First-principles data

In dangling-bond defect (two In–As back bonds, one In–O) in the interfacial region of Al<sub>2</sub>O<sub>3</sub> on In-terminated InAs(001), 0.7 Å into the InAs from interface 2, the lower cation-terminated (001) face of InAs against Al2O3, total charge +1, reaction: In-H → bare In + H in a nearby bond | HISS (remark: one path at one site in one model; the atom ends bonded to another, not bare; may include a change elsewhere in the stack; not checked against measurements) | product-state energy relative to the isolated neutral passivated site and a hole at the top of the InAs valence band: -0.37 eV